Computed values

Formula; Space group; Case; Theory; Result
Hf2MnB2; P4/mbm, tetragonal; -; HSE06; average DOS within approximately ±0.2 eV of the Fermi level 0.237 states/eV per atom
SrPtZn; P4/nmm; (100) surface, 8.7 Å film; HSE06; work function Φ 3.10 eV